compound & space group & theory & polarization-dependent reflectance difference (1064 nm) [points] \\
\hline
Tm$_{3}$S$_{4}$ & #139 & r²SCAN+rVV10 & 23 \\